First-principles data

cubic BAs [F-43m], Ru on B's site, charge +1, no free-carrier scattering, 1e20 defects/cm³ by PBEsol (partly with r2SCAN force constants) + T-matrix and Boltzmann transport (remark: the same calculation in r2SCAN missed its lab check on dopants that give free carriers; from a small supercell, whose images affect the defect strongly) -> ⟨τph-def⁻¹⟩ at 1.5 THz 0.82 ns⁻¹, ⟨τph-def⁻¹⟩ at 2 THz 4.9 ns⁻¹, ⟨τph-def⁻¹⟩ at 3 THz 240 ns⁻¹, ⟨τph-def⁻¹⟩ at 4 THz 58 ns⁻¹, ⟨τph-def⁻¹⟩ at 6 THz 52 ns⁻¹, ⟨τph-def⁻¹⟩ at 8 THz 26 ns⁻¹
zinc-blende GaAs [F-43m], H on As's site, neutral, H relaxed off the site, like an interstitial beside a vacancy, 1e20 defects/cm³ by HSE06 (partly with r2SCAN force constants) + T-matrix and Boltzmann transport (remark: the same calculation in r2SCAN missed its lab check; from a small supercell, whose images affect the defect strongly; rough, as an atom is too loosely held to be harmonic) -> ⟨τph-def⁻¹⟩ at 0.5 THz 0.59 ns⁻¹, ⟨τph-def⁻¹⟩ at 1 THz 19 ns⁻¹, ⟨τph-def⁻¹⟩ at 1.5 THz 160 ns⁻¹, ⟨τph-def⁻¹⟩ at 2 THz 98 ns⁻¹, ⟨τph-def⁻¹⟩ at 3 THz 94 ns⁻¹, ⟨τph-def⁻¹⟩ at 4 THz 190 ns⁻¹
c-BN, vacant N lattice site, defects of charge +3 at 1 × 10²⁰ cm⁻³, no scattering by free electrons or holes by HSE06 (partly with r2SCAN force constants) + T-matrix and Boltzmann transport (remark: the same calculation in r2SCAN missed its lab check on dopants that give free carriers; the defect's scattering is probably a little low; a lower structure may have been missed; this charge state may not be the stable one) -> ⟨τph-def⁻¹⟩ at 3 THz 0.87 ns⁻¹, ⟨τph-def⁻¹⟩ at 4 THz 2.8 ns⁻¹, ⟨τph-def⁻¹⟩ at 6 THz 15 ns⁻¹, ⟨τph-def⁻¹⟩ at 8 THz 51 ns⁻¹, ⟨τph-def⁻¹⟩ at 12 THz 340 ns⁻¹, ⟨τph-def⁻¹⟩ at 16 THz 320 ns⁻¹
beta-Ga2O3 [C2/m], Be on Ga's site, tetrahedral Ga site, charge -1, no free-carrier scattering, 1e20 defects/cm³ by r2SCAN + T-matrix and Boltzmann transport (remark: this method missed its lab check on dopants that give free carriers; the defect's scattering is probably a little low; the change in the bonds probably reaches beyond the atoms calculated; the longest shear waves are probably too slow) -> ⟨τph-def⁻¹⟩ at 1 THz 0.10 ns⁻¹
B1 MgO, As_O center, uncharged, spin moment 1 μB per defect, 1e20 defects per cm³ by PBEsol (partly with r2SCAN force constants) + T-matrix and Boltzmann transport (remark: the same calculation in r2SCAN missed its lab check; leaves out scattering by the defect's spin or reorientation; sensitive to a small gap between the defect's levels) -> ⟨τph-def⁻¹⟩ at 2 THz 3.3 ns⁻¹, ⟨τph-def⁻¹⟩ at 3 THz 24 ns⁻¹, ⟨τph-def⁻¹⟩ at 4 THz 190 ns⁻¹, ⟨τph-def⁻¹⟩ at 6 THz 320 ns⁻¹, ⟨τph-def⁻¹⟩ at 8 THz 190 ns⁻¹, ⟨τph-def⁻¹⟩ at 12 THz 280 ns⁻¹
C [Fd-3m], interstitial Mg, charge +2, no free-carrier scattering, 1e20 defects/cm³ by PBEsol (partly with r2SCAN force constants) + T-matrix and Boltzmann transport (remark: the same calculation in r2SCAN missed its lab check on dopants that give free carriers; from a small supercell, whose images affect the defect strongly) -> ⟨τph-def⁻¹⟩ at 4 THz 1.5 ns⁻¹, ⟨τph-def⁻¹⟩ at 6 THz 11 ns⁻¹, ⟨τph-def⁻¹⟩ at 8 THz 65 ns⁻¹, ⟨τph-def⁻¹⟩ at 12 THz 340 ns⁻¹, ⟨τph-def⁻¹⟩ at 16 THz 170 ns⁻¹, ⟨τph-def⁻¹⟩ at 24 THz 250 ns⁻¹
rhombohedral zinc indium gallium oxide (ZnInGaO4) [R3m, No. 160], Fe_Ga center, chemically ordered model, uncharged defects at 1E20/cm³, 5 unpaired e⁻ per defect by r2SCAN + T-matrix and Boltzmann transport (remark: this method missed its lab check; leaves out scattering by the defect's spin or reorientation; the real, disordered material conducts heat much less well) -> ⟨τph-def⁻¹⟩ at 0.5 THz 0.0010 ns⁻¹, ⟨τph-def⁻¹⟩ at 1 THz 0.014 ns⁻¹, ⟨τph-def⁻¹⟩ at 1.5 THz 0.067 ns⁻¹, ⟨τph-def⁻¹⟩ at 2 THz 0.22 ns⁻¹, ⟨τph-def⁻¹⟩ at 3 THz 1.8 ns⁻¹, ⟨τph-def⁻¹⟩ at 4 THz 1.7 ns⁻¹
zincblende InP [F-43m, No. 216], O_P center, defects of charge +1 at 1 × 10²⁰ cm⁻³, no scattering by free electrons or holes by PBEsol (partly with r2SCAN force constants) + T-matrix and Boltzmann transport (remark: the same calculation in r2SCAN missed its lab check on dopants that give free carriers; the defect's scattering is probably a little low; the change in the bonds probably reaches beyond the atoms calculated) -> ⟨τph-def⁻¹⟩ at 0.5 THz 0.0053 ns⁻¹, ⟨τph-def⁻¹⟩ at 1 THz 0.32 ns⁻¹, ⟨τph-def⁻¹⟩ at 1.5 THz 5.7 ns⁻¹, ⟨τph-def⁻¹⟩ at 2 THz 46 ns⁻¹, ⟨τph-def⁻¹⟩ at 3 THz 10 ns⁻¹
zincblende InAs [F-43m, No. 216], Ta_In center, defects of charge +2 at 1 × 10²⁰ cm⁻³, no scattering by free electrons or holes by r2SCAN + T-matrix and Boltzmann transport (remark: this method missed its lab check on dopants that give free carriers; the defect's scattering is probably a little low; the change in the bonds probably reaches beyond the atoms calculated; the host's gap nearly or wholly closes in this functional) -> ⟨τph-def⁻¹⟩ at 0.5 THz 0.14 ns⁻¹, ⟨τph-def⁻¹⟩ at 1 THz 6.4 ns⁻¹, ⟨τph-def⁻¹⟩ at 1.5 THz 38 ns⁻¹, ⟨τph-def⁻¹⟩ at 2 THz 56 ns⁻¹
diamond cubic Si, Se_Si center, defects of charge +2 at 1 × 10²⁰ cm⁻³, no scattering by free electrons or holes by HSE06 (partly with r2SCAN force constants) + T-matrix and Boltzmann transport (remark: the same calculation in r2SCAN missed its lab check on dopants that give free carriers; from a small supercell, whose images affect the defect strongly) -> ⟨τph-def⁻¹⟩ at 1 THz 0.12 ns⁻¹, ⟨τph-def⁻¹⟩ at 1.5 THz 0.71 ns⁻¹, ⟨τph-def⁻¹⟩ at 2 THz 3.1 ns⁻¹, ⟨τph-def⁻¹⟩ at 3 THz 66 ns⁻¹, ⟨τph-def⁻¹⟩ at 4 THz 100 ns⁻¹, ⟨τph-def⁻¹⟩ at 6 THz 69 ns⁻¹
α-Al2O3 [R-3c], interstitial H, charge +1, no free-carrier scattering, 1e20 defects/cm³ by HSE06 (partly with r2SCAN force constants) + T-matrix and Boltzmann transport (remark: the same calculation in r2SCAN missed its lab check on dopants that give free carriers; the defect's scattering is probably a little low) -> ⟨τph-def⁻¹⟩ at 2 THz 0.18 ns⁻¹, ⟨τph-def⁻¹⟩ at 3 THz 1.0 ns⁻¹, ⟨τph-def⁻¹⟩ at 4 THz 4.1 ns⁻¹, ⟨τph-def⁻¹⟩ at 6 THz 43 ns⁻¹, ⟨τph-def⁻¹⟩ at 8 THz 61 ns⁻¹, ⟨τph-def⁻¹⟩ at 12 THz 92 ns⁻¹
bixbyite In2O3 [Ia-3], Sb on In's site, S6-symmetric In site, charge +2, no free-carrier scattering, 1e20 defects/cm³ by PBEsol (partly with r2SCAN force constants) + T-matrix and Boltzmann transport (remark: the same calculation in r2SCAN missed its lab check on dopants that give free carriers; the defect's scattering is probably a little low) -> ⟨τph-def⁻¹⟩ at 0.5 THz 0.0072 ns⁻¹, ⟨τph-def⁻¹⟩ at 1 THz 0.11 ns⁻¹, ⟨τph-def⁻¹⟩ at 1.5 THz 0.60 ns⁻¹, ⟨τph-def⁻¹⟩ at 2 THz 2.1 ns⁻¹, ⟨τph-def⁻¹⟩ at 3 THz 23 ns⁻¹, ⟨τph-def⁻¹⟩ at 4 THz 42 ns⁻¹
3C-SiC [F-43m], Se on C's site, charge +1, 1 unpaired electron, no free-carrier scattering, 1e20 defects/cm³ by PBEsol (partly with r2SCAN force constants) + T-matrix and Boltzmann transport (remark: the same calculation in r2SCAN missed its lab check on dopants that give free carriers; the defect's scattering is probably a little low; leaves out scattering by the defect's spin or reorientation) -> ⟨τph-def⁻¹⟩ at 2 THz 0.64 ns⁻¹, ⟨τph-def⁻¹⟩ at 3 THz 5.7 ns⁻¹, ⟨τph-def⁻¹⟩ at 4 THz 65 ns⁻¹, ⟨τph-def⁻¹⟩ at 6 THz 150 ns⁻¹, ⟨τph-def⁻¹⟩ at 8 THz 100 ns⁻¹, ⟨τph-def⁻¹⟩ at 12 THz 110 ns⁻¹
zincblende GeSi, Sn_Si center, ordered structure, neutral charge state, defect concentration 1×10²⁰ cm⁻³ by r2SCAN + T-matrix and Boltzmann transport (remark: this method missed its lab check; the real, disordered material conducts heat much less well) -> ⟨τph-def⁻¹⟩ at 0.5 THz 0.017 ns⁻¹, ⟨τph-def⁻¹⟩ at 1 THz 0.37 ns⁻¹, ⟨τph-def⁻¹⟩ at 1.5 THz 3.8 ns⁻¹, ⟨τph-def⁻¹⟩ at 2 THz 74 ns⁻¹, ⟨τph-def⁻¹⟩ at 3 THz 61 ns⁻¹, ⟨τph-def⁻¹⟩ at 4 THz 39 ns⁻¹
wurtzite BeO [P63mc], Ga on Be's site, charge +1, no free-carrier scattering, 1e20 defects/cm³ by HSE06 (partly with r2SCAN force constants) + T-matrix and Boltzmann transport (remark: the same calculation in r2SCAN missed its lab check on dopants that give free carriers; the defect's scattering is probably a little low) -> ⟨τph-def⁻¹⟩ at 3 THz 5.2 ns⁻¹, ⟨τph-def⁻¹⟩ at 4 THz 41 ns⁻¹, ⟨τph-def⁻¹⟩ at 6 THz 330 ns⁻¹, ⟨τph-def⁻¹⟩ at 8 THz 91 ns⁻¹, ⟨τph-def⁻¹⟩ at 12 THz 70 ns⁻¹, ⟨τph-def⁻¹⟩ at 16 THz 76 ns⁻¹
2H-AlN, Sb_Al center, N_defect = 1E+20 cm-3, zero defect charge by r2SCAN + T-matrix and Boltzmann transport (remark: this method missed its lab check) -> ⟨τph-def⁻¹⟩ at 2 THz 18 ns⁻¹, ⟨τph-def⁻¹⟩ at 3 THz 360 ns⁻¹, ⟨τph-def⁻¹⟩ at 4 THz 190 ns⁻¹, ⟨τph-def⁻¹⟩ at 6 THz 100 ns⁻¹, ⟨τph-def⁻¹⟩ at 8 THz 120 ns⁻¹, ⟨τph-def⁻¹⟩ at 12 THz 130 ns⁻¹